Formula	Space group	Functional	Magnetic moment [μ_B/atom]
Cu3Ge4TcO12	R-3, No. 148	DFT-r2SCAN	0.00
SrSiF6	R-3	DFT-r2SCAN	0.00
Rb3KAs2O5	Cm, No. 8	DFT-r2SCAN	0.00
Sr2Cu9Ga8	R-3m, No. 166	DFT-r2SCAN	0.00
Ge2VO6	P4_2/mnm, No. 136	r2SCAN+U	0.00
AgHgSI	P2/m, No. 10	r2SCAN+rVV10	0.00
TiF3	Pm	r2SCAN+U	0.25
Sc3TiFe2Si4	Cm, No. 8	DFT-PBE	0.00
Ba2MnO3	C2/c, No. 15	r2SCAN+U	0.00
alpha-SnSe	Pnma, No. 62	DFT-PBE	0.00
Be2SiC2	P-4m2, No. 115	DFT-r2SCAN	0.00
MoAlB4	P6/mmm, No. 191	DFT-r2SCAN	0.00
La2Cu6Zn11	R-3m, No. 166	DFT-r2SCAN	0.00
BaCo2Ga9	P6/mmm, No. 191	DFT-r2SCAN	0.00
Li2CuSb	F-43m, No. 216	DFT-PBE	0.00
LuCr2Si2	I4/mmm	DFT-r2SCAN	0.00